{"formula": "thermal ALD of Ir on Ir(211) from Ir(hfac)(CO)2, then O3", "case": "doses: 10 Pa for 2 s then 100 Pa for 10 s, with 5 s purges, hfac: hexafluoroacetylacetonate", "xc": "a mean-field microkinetic model on optB88-vdW//rev-vdW-DF2 (worse than guessing on published processes)", "remark": "this model missed its lab check; every site acts as a step edge in the model; the precursor already loosens a ligand as it lands; the model has no sink for the precursor's carbon, so any that stays limits growth; crowding rests on a rough rule; saturation is unsure, as dense layers rebuild the surface; no growth of Ir, with solid IrO2 favoured; that may be false, as this functional puts deposition too far uphill", "net growth per cycle of iridium at a deposition temperature of 100 °C [atoms/nm²]": 0.00, "net growth per cycle of iridium at a deposition temperature of 200 °C [atoms/nm²]": 0.00, "net growth per cycle of iridium at a deposition temperature of 300 °C [atoms/nm²]": -0.0078}